DFT results

With GGA-PBEsol, we obtain for Zr3Ti2Ag(101) surface (space group P4/mmm) (11.9 Å slab) a density of states within about 0.2 eV of the Fermi level of 1.143 states/eV per atom.